First-principles data

## Mg3Ti2Ru in P4/mmm
PET-OMat-S (machine-learned potential) results
bulk modulus: 65 GPa

## In<sub>3</sub>Al<sub>2</sub>AsSb<sub>4</sub> in R3m
SevenNet-l3i5 (machine-learned potential) results
bulk modulus: 43 GPa

## Ir2GeSb in Pmc21
DFT (PBEsol) results
bulk modulus: 177 GPa

## Pt2CuZn in P4/mmm
HISS results
bulk modulus: 196 GPa